Y2NiIr (Fm-3m) by r2SCAN -> magnetic moment per atom 0.00 μB/atom
tetragonal Fe8Co3Pt (#139) by r2SCAN -> magnetic moment per atom 2.39 μB/atom